Calculated properties

amorphous SiO2 capacitor with W(110) electrodes and 1.8 excess O atoms per nm², W atom (bonded to 1 O at 2.02 Å and 10 W at 2.67 to 3.21 Å; bonded to the added O; 4.4 Å into the electrode from the electrode's other outer plane) at interstitial O (3.6 Å into the electrode from the electrode's outer plane) in a stack
functional: LAK ΔSCF on r2SCAN geometries
remark: atoms' shifts narrowly missed their lab check; one small model of the interface; the stack has a lower, rebuilt form
Fermi-level-referenced W 4f7/2 binding energy (calibrated with one measured line): 31.39 eV
W 4f binding energy shift with respect to the average peak position within the electrode without the defect: 0.22 eV

beta-SiC, Va_C, overall spin moment 1 μB when the defect charge is +1, 0 μB when it is 0
functional: r²SCAN
remark: from an extrapolated curve; such barriers missed their lab check, and real ones can be far lower
classical hole-capture energy barrier from the crossing of the configuration-coordinate curves, initial charge 0: 0.35 eV

the gas-phase ligand exchange NiCl2 + Al(C2H5)3 → Ni(C2H5)Cl + Al(C2H5)2Cl
functional: ωB97M-V//ωB97X-D3(BJ)
remark: not checked against measurements
molar reaction enthalpy Δ_rH at T = 298 K: -27.5 kJ mol⁻¹
free enthalpy of reaction Δ_rG at 100 °C and 1 bar: -27.7 kJ mol⁻¹
free enthalpy of reaction Δ_rG at 200 °C and 1 bar: -28.6 kJ mol⁻¹
free enthalpy of reaction Δ_rG at 300 °C and 1 bar: -29.6 kJ mol⁻¹
free enthalpy of reaction Δ_rG at 400 °C and 1 bar: -30.6 kJ mol⁻¹

BAs (F-43m) with S on 6.25% of the As sites (2.3×10²¹ cm⁻³), periodic array of neutral dopants, at the undoped r2SCAN lattice, no spin-orbit coupling
functional: r²SCAN
remark: the same calculation in HSE06 missed its lab check
electron Drude effective mass: 0.418 m_0
unscreened plasma frequency: 2.74 eV